Calculated properties

Nd5Ta2O12 (space group C2/m) was studied in DFT-r2SCAN, where its bulk modulus equals 154 GPa.
Within DFT-r2SCAN, Sc16RuMo7O48 (space group Fmmm) is found to have a density of 4.47 g/cm³, an energy above competing phases of 52 meV/atom and a cohesive energy of 6.41 eV/atom.